[DFT-HSE06] tetragonal MnGaGe in P4/nmm, Sb at the Ge position, 1-in-8 replacement: substitution energy = 0.17 eV
[r²SCAN+rVV10] trigonal PdNiIn₃ in P-3m1: density of states within about 0.2 eV of the Fermi level = 0.300 states/eV per atom
[DFT-HSE06] trigonal Sr₃TaTi₂O₉ in P-3m1, neutral Sr vacancy (site 2 of 2), 30-atom supercell, elemental reference states (remark: doubtful: it includes the strain energy of another functional's geometry): defect formation energy = 2.85 eV
[DFT-r2SCAN] Al5As2P2Sb in Imm2: mean distance from P to its 4 nearest neighbours = 2.395 Å
[rMS-RPBEl] MAX-phase Mo₂GaC, W at the Mo position, 1-in-16 replacement (remark: doubtful: it includes the strain energy of another functional's geometry): substitution energy = 0.39 eV
[r²SCAN-L] rhombohedral Y₂Ir₃Zn in R-3m, neutral Ir vacancy, 24-atom supercell, elemental reference states (remark: doubtful: it includes the strain energy of another functional's geometry): defect formation energy = 2.11 eV
[MACE-MPA-0 (machine-learned potential)] orthorhombic TiGeO₄ in Cmmm, Al at the Ge position, 1-in-4 replacement: substitution energy = -2.25 eV
[PET-OMAD-S (machine-learned potential)] monoclinic Y₄Se₃STe₂ in C2: bulk modulus = 41 GPa
[HSEsol] tetragonal Pd₂Ni in I4/mmm, (100) slab, film thickness 4.1 Å: work function = 4.57 eV
[optB86b-vdW] anatase (titania), Bi at the Ti position, 1-in-10 replacement: net spin moment of the cell = 0.976 μB, largest spin moment on one atom = 0.157 μB
[r²SCAN+D3(BJ)] rhombohedral Te₄O₉ in R-3, Au at the Te position (6-fold site), 1-in-8 replacement (remark: doubtful): lattice constant a = 9.334 Å, mean distance from the doped site to its 6 nearest neighbours = 2.007 Å, change in volume per atom = -0.844 %
[optB86b-vdW] AgLiMnAsTe4 in I-4: net moment = 0.50 μB/atom